Simulation summary

rev-vdW-DF2 gives the O-transfer step from adsorbed CHCHCCHCO to the Ir(100) surface, CHCHCCHCO* → CHCHCCHC* + O* (remark: not checked against measurements) a ΔE of reaction with adsorbates at infinite separation of 0.20 eV.

rev-vdW-DF2 predicts that the reaction Rh(MeCp)(chd)* + O* → Rh(cyclo[C(CH2)CHCHCHCH])(chd)* + OH* on Rh(100) (chd: 1,3-cyclohexadiene) (remark: this method puts whole depositions too far uphill; an adsorbed state has a lower form, perhaps behind a barrier; an adsorbate's ring lies on the surface, and has nearly left its metal) has a ΔE of reaction with adsorbates at infinite separation of -3.16 eV.